Simulation summary

[HISS] CoRhSnZn(110) surface (F-43m, cubic), 4.3 Å slab: density of states N(E) averaged over approximately EF ± 0.2 eV = 0.411 states/eV per atom, spin polarization near the Fermi level = 8.85 %, maximum local spin moment = 1.981 μB
[r²SCAN] C3MoY3 (Cmcm, orthorhombic), neutral Mo vacancy, periodic cell with 28 atoms: density of states N(E) averaged over approximately EF ± 0.4 eV = 0.331 states/eV per atom
[GGA-PBEsol] Ru2Si (Pnma, orthorhombic), Mn dopant on a Si site, 1-in-8 replacement: density of states N(E) averaged over approximately EF ± 0.4 eV = 0.755 states/eV per atom
[r²SCAN] AgPt4(100) surface (C2/m, monoclinic), 12.2 Å slab: density of states N(E) averaged over approximately EF ± 0.2 eV = 1.474 states/eV per atom
[GGA-PBEsol] BrCsI2 (Pnma, orthorhombic), neutral Br vacancy, periodic cell with 32 atoms: total magnetic moment per cell = 1 μB, maximum local spin moment = 0.429 μB
[GGA-PBEsol] Cu2Rb2S4Ti (P42/mcm, tetragonal), Hg dopant on a Cu site, 1-in-8 replacement: ΔE_sub = 1.85 eV
[r²SCAN] GePdPt (P4/nmm, tetragonal): a-axis lattice constant = 3.860 angstrom, lattice constant c = 6.396 angstrom, mass density = 13.04 g/cm3, mean nearest-neighbour distance = 2.442 angstrom, closest atom–atom distance = 2.391 angstrom
[r²SCAN] AuCu5Zn2 (Pbam, orthorhombic): a-axis lattice constant = 5.293 angstrom, b = 10.52 angstrom, lattice constant c = 3.659 angstrom
[r²SCAN+rVV10] O3Te (C2/m, monoclinic), atomically thin sheet, 3-layer slab: valence band maximum below the vacuum level = 9.58 eV
[LDA] AsMgPt(110) surface (F-43m, cubic), 10.7 Å slab (remark: doubtful: it includes the strain energy of another functional's geometry): surface energy per unit area = 1.15 J/m^2
[TASK] Nb10Si6C (P-31m): density of states N(E) averaged over approximately EF ± 0.4 eV = 0.424 states/eV per atom
[HSEsol] BiFeO4 (I41md, tetragonal): maximum local spin moment = 4.190 μB
[r²SCAN] ordered Fe5Sn0.5Si0.5 (C2/m, monoclinic) (remark: doubtful: it includes the strain energy of another functional's geometry): formation energy referenced to the Cmmm phases of Fe5Sn and Fe5Si = 22.67 meV/atom
[OFR2] NiPtSi8Ti6 (Pm, monoclinic), neutral Ni antisite on the Si site (site 7 of 8), periodic cell with 32 atoms: density of states N(E) averaged over approximately EF ± 0.4 eV = 0.606 states/eV per atom
[r²SCAN] CdF6Os (R-3, rhombohedral), neutral Cd vacancy, periodic cell with 32 atoms (remark: doubtful: differences from other cells or methods may come from unequal k-meshes, smearings or other settings): maximum local spin moment = 1.438 μB
[r²SCAN] Pd2SnTi, (100) surface slab, ~8 Å slab cut parallel to {110} of the tetragonal parent structure, with Pt occupying the outermost Pd sites: density of states N(E) averaged over approximately EF ± 0.2 eV = 0.904 states/eV per atom
[r²SCAN] C4HfW2Zr (C2/m, monoclinic), neutral Hf vacancy, periodic cell with 32 atoms: average nearest-neighbor outward relaxation at the defect site = 0.017 angstrom, maximum displacement of a host atom from its unrelaxed position = 0.222 angstrom
[HSE06] RbAu2AsS4 (I222), (010) surface, 11.8 Å film: calculated minimum vertical band gap = 2.697 eV
[r²SCAN] Ag9Cu(101) surface (P4/m, tetragonal), 13.5 Å slab: surface energy per unit area = 1.14 J/m^2
[r²SCAN] Pt2Cu5Ge (Pbam), neutral Cu-on-Ge antisite, 32-atom cell: density of states N(E) averaged over approximately EF ± 0.4 eV = 0.281 states/eV per atom
[r²SCAN] Sn5HgSe6 (C2/m), Bi substituting for Sn (site 1 of 3), 1 in 15: a-axis lattice constant = 7.351 angstrom, b = 12.67 angstrom, lattice constant c = 7.329 angstrom, average distance from the dopant site to its 6 nearest neighbors = 2.966 angstrom, per-atom volume change ΔV/V0 = 1.022 %
[BEEF-vdW] CN3Nb8 (P-3m1, trigonal), Cl dopant on a N site (site 2 of 2), 1-in-12 replacement: density of states N(E) averaged over approximately EF ± 0.4 eV = 0.484 states/eV per atom
[r²SCAN] Ti2Pt3Cu3 (R32): V/N = 14.3 Å^3/atom
[GGA-PBEsol] AgF2Na(100) surface (C2/m, monoclinic), 5.4 Å slab: surface energy per unit area = 0.20 J/m^2